Crystal  Symmetry  Case  Method  Remark  Magnetization M [μ_B/atom]
Fe4Mn3  R3m  -  r²SCAN  not the ground state; doubtful  3.21
AlCrSe3  Cmc21  free-standing 2D crystal, 1L  r2SCAN+rVV10  -  0.60
Pr2CuO4  I4/mmm  (100) surface, 5.9 Å film  PBEsol  -  0.48
V4CrCo  P4/mmm  (110) surface, 6.1 Å film  r²SCAN  doubtful  0.09
manganese aluminum (110)  Pm-3m  thickness t = 14.4 Å  HSE06  -  1.86
CoFe2Mn2  Fmmm  -  r²SCAN  doubtful: it relaxed to a cell whose proportions differ from the given one's by over 8%  2.86
CeLi3Sb2 (10-10)  P-3m1  thickness t = 15.7 Å  PBEsol+SOC  -  0.15
Ni2PtCo3 (100)  C2/m  thickness t = 11.4 Å  HSE06  -  1.41